DFT results

1. pristine TiN(100), reaction [C2H5S]* + Ru(EtCp)2 → EtCp* + [C2H5S]Ru(EtCp) (Ru(EtCp)2 = bis(ethylcyclopentadienyl)ruthenium) at a full inhibitor layer of diethyl sulfide (bound by Et2S → C2H5S* + C2H5*; 2.2 per nm²), lateral cell area: 1.78 nm²: rev-vdW-DF2//r2SCAN+rVV10 (remark: not checked against measurements; an unconfirmed saddle) ΔE‡ relative to the separated reactants 0.85 eV, activation energy Ea referenced to the adsorbed state 1.65 eV
2. clean (111) facet of Cu, reaction Mo(NtBu)2(NMe2)2 → C12H29MoN4* + H* (by C-H scission; Mo(NtBu)2(NMe2)2 = bis(tert-butylimido)bis(dimethylamido)molybdenum), supercell area 1.48 nm², p_gas = 10 Pa: transition-state theory on rev-vdW-DF2//r2SCAN+rVV10 (remark: this method missed its lab check on sticking probabilities) log10 of the rate constant from the adsorbed state in s⁻¹ at 250 °C 5.1, log kb (base 10, backward reaction, s⁻¹) at 250 °C 9.2, log10 of the reactive sticking coefficient at 250 °C -6.2
3. amorphous InGaZnO4 with 6.9 OH per 100 Å² of surface, reaction O-H* + Ru(tmm)(CO)3 → O-Ru(CO)3(tmm·H)* (Ru(tmm)(CO)3 = tricarbonyl(trimethylenemethane)ruthenium) at a full inhibitor layer of aniline (bound by aniline + OH* → C6H6N* + H2O; 4.3 per nm²), supercell area 1.16 nm², p_gas = 10 Pa: transition-state theory on HSE06-D3(BJ)//r2SCAN+rVV10 (remark: not checked against measurements; from a constrained structure, not a true saddle; one patch of a glass that a learned potential made; the slab has a lower form; with estimated vibrations) Arrhenius activation energy of the surface reaction starting from the adsorbed state at 250 °C 3.77 eV, log10 of the rate constant from the adsorbed state in s⁻¹ at 250 °C -23.5, log10 of the reactive sticking coefficient at 250 °C -36.8
4. clean (0001) facet of Ru, Co(CO)3(NO) adsorbed, lateral cell area: 1.01 nm²: optB88-vdW//r2SCAN+rVV10 (remark: not checked against measurements) energy of molecular adsorption, with negative values meaning bound -3.35 eV
5. clean (110) facet of W, reaction [C6H5N]H* + HfCp(NMe2)3 → [C6H5N]Hf(C5H5)(NMe2)2* + HNMe2 (HfCp(NMe2)3 = (cyclopentadienyl)tris(dimethylamido)hafnium) at a full inhibitor layer of aniline (bound by aniline → C6H6N* + ½ H2; 2.7 per nm²), lateral cell area: 1.48 nm²: optB88-vdW//r2SCAN+rVV10 (remark: not checked against measurements) ΔE‡ relative to the separated reactants 0.56 eV, activation energy Ea referenced to the adsorbed state 1.68 eV, ΔE, separated reactants → adsorbed products 0.18 eV, ΔE_rxn (separated reactants → separated products) -0.24 eV
6. Si0.5Ge0.5(100), with OH on each dimer's Si and H on its Ge, on alternate sides of the row versus amorphous SiO2 with 4.1 OH per nm², initial uptake of tricarbonyl(trimethylenemethane)ruthenium with no inhibitor, precursor at 10 Pa: transition-state theory on optB88-vdW//r2SCAN+rVV10 (no better than guessing on published processes) (remark: r2SCAN+rVV10 missed its lab check on sticking probabilities; first steps on ideal surfaces, not a film's selectivity; one patch of a glass that a learned potential made; the limits are for a further step that takes 1 s or no time; the reference surface relaxed to a lower form; the slab has a lower form; this approach missed its lab check on selectivity; uptake on hydroxylated SiGe is rough) lower limit of log10 of the uptake rate on hydroxylated SiGe over that on SiO2 (250 °C) -6.8, lower limit of log10 of the uptake rate on hydroxylated SiGe over that on SiO2 (350 °C) -7.8, upper limit of log10 of the uptake rate on hydroxylated SiGe over that on SiO2 (250 °C) -1.4, upper limit of log10 of the uptake rate on hydroxylated SiGe over that on SiO2 (350 °C) 0.9
7. amorphous SiO2 with 4.1 OH per 100 Å² of surface, reaction O-[C6H15Si]* + HfCl4 → O-HfCl3* + [C6H15Si]Cl at a full inhibitor layer of (tert-butyl)(dimethylamino)dimethylsilane (bound by SiMe2(tBu)(NMe2) + H* → SiC6H15* + C2H7N; 2.1 per nm²), supercell area 1.45 nm², p_gas = 10 Pa: transition-state theory on HSE06-D3(BJ)//r2SCAN+rVV10 (remark: not checked against measurements; one patch of a glass that a learned potential made; the slab has a lower form; with estimated vibrations) log10 of the rate constant from the adsorbed state in s⁻¹ at 250 °C -11.0
8. clean (111) facet of Pt, MoO2Cl2 adsorbed on a full inhibitor layer of pyridine (bound by pyridine → C5H4N* + ½ H2; 4.2 per nm²), supercell area 1.67 nm², p_gas = 10 Pa: transition-state theory on r2SCAN+rVV10 (remark: not checked against measurements; the adsorbed precursor is ionized, so this holds only at about one per cell; with estimated vibrations) log10 of the equilibrium site occupancy (fraction of sites) by the intact molecule at 400 °C, neglecting reactions -6.1